First-principles data

At the LDA level, rs-AlN with 12.5 cation% Li and 12.5 cation% P (0 GPa, Al$_{36}$Li$_6$P$_6$N$_{48}$ quasirandom supercell, single configuration) (remark: the same calculation in r2SCAN+rVV10 missed its lab check) shows an energy difference from the wurtzite phase, E − E$_{wurtzite}$ of 91.9 meV per formula unit.

At the r2SCAN level, rock salt GaN with Be on 12.5% of the cation sites and Si on 12.5% of the cation sites (stress-free, one quasi-random Ga36Be6Si6N48 cell) (remark: the same calculation in r2SCAN+rVV10 missed its lab check) shows an energy difference from the wurtzite phase, E − E$_{wurtzite}$ of 921.0 meV per formula unit.

At the r²SCAN+rVV10 level, (In, Gd) co-doped layered hexagonal AlN with 16.7% In and 16.7% Gd on the cation sites, layers held flat (0 GPa, Al$_{32}$In$_8$Gd$_8$N$_{48}$ quasirandom supercell, single configuration) (remark: not checked against measurements) shows an energy difference from the wurtzite phase, E − E$_{wurtzite}$ of 283.2 meV per formula unit.

According to PBEsol, Ce-doped layered hexagonal ZnO with charge-compensating cation vacancies (Ce on 2.08%, vacancies on 2.08% of cation sites), layers held flat (0 GPa, Zn$_{46}$CeO$_{48}$ quasirandom supercell, single configuration) (remark: not checked against measurements) has an energy difference from the wurtzite phase, E − E$_{wurtzite}$ of 118.6 meV per formula unit.

At the LDA level, zb ZnO with 2.08% anion substitution by Se (Zn$_{48}$O$_{47}$Se supercell, zero stress) (remark: not checked against measurements) shows an energy difference from the wurtzite phase, E − E$_{wurtzite}$ of 11.5 meV per formula unit.

According to HSE06 on r²SCAN+rVV10 geometries, Mg/Ge co-doped zinc-blende GaN (12.5% Mg and 12.5% Ge, as fractions of cation sites) (0 GPa, Ga$_{36}$Mg$_6$Ge$_6$N$_{48}$ quasirandom supercell, single configuration) (remark: not checked against measurements) has an energy difference from the wurtzite phase, E − E$_{wurtzite}$ of -6.2 meV per formula unit.

According to PBEsol, layered hexagonal (held flat) Zn0.67Mg0.33O with Ca on 8.33% of the cation sites (stress-free, one quasi-random Zn28Mg16Ca4O48 cell) (remark: not checked against measurements) has an energy difference from the wurtzite phase, E − E$_{wurtzite}$ of 40.8 meV per formula unit.

According to PBEsol, zinc blende Al0.75Sc0.25N with Ca on 8.33% of the cation sites and Ti on 8.33% of the cation sites (stress-free, one quasi-random Al28Sc12Ti4Ca4N48 cell) (remark: not checked against measurements) has an energy difference from the wurtzite phase, E − E$_{wurtzite}$ of 115.7 meV per formula unit.

According to r2SCAN, rs-GaN with 4.17 cation% Be and 4.17 cation% Zr (0 GPa, Ga$_{44}$Be$_2$Zr$_2$N$_{48}$ quasirandom supercell, single configuration) (remark: the same calculation in r2SCAN+rVV10 missed its lab check) has an energy difference from the wurtzite phase, E − E$_{wurtzite}$ of 855.7 meV per formula unit.

According to LDA, (Be, Ge) co-doped layered hexagonal GaN with 16.7% Be and 16.7% Ge on the cation sites, layers held flat (0 GPa, Ga$_{32}$Be$_8$Ge$_8$N$_{48}$ quasirandom supercell, single configuration) (remark: not checked against measurements) has an energy difference from the wurtzite phase, E − E$_{wurtzite}$ of 461.9 meV per formula unit.

At the PBEsol level, zinc blende GaN with Li on 4.17% of the cation sites and Si on 8.33% of the cation sites (stress-free, one quasi-random Ga42Si4Li2N48 cell) (remark: not checked against measurements) shows an energy difference from the wurtzite phase, E − E$_{wurtzite}$ of 38.1 meV per formula unit.

At the LDA level, zinc blende BeO with Zn on 4.17% of the cation sites (stress-free, one quasi-random Be46Zn2O48 cell) (remark: not checked against measurements) shows an energy difference from the wurtzite phase, E − E$_{wurtzite}$ of 10.9 meV per formula unit.